formula, space group, case, method, computed band gap [eV], lab value
orthorhombic TiZrHf₂Pb₂Ba₂O₁₂, No. 69, -, HSEsol, 4.04, -
HfZrTi2N2, Cmmm, "(100) surface, 7.0 Å film", r²SCAN, 0.00, -
GeSb2STe3, -, sheet, PBE, 0.24, -
frankdicksonite (barium fluoride), -, -, LDA, 6.26, band gap = 10.59 eV